{"compound": "WMoS₂Se₂", "system": "two-dimensional crystal, -0.8% biaxial strain in its plane", "method": "DFT-PBEsol", "electron affinity [eV]": 3.75}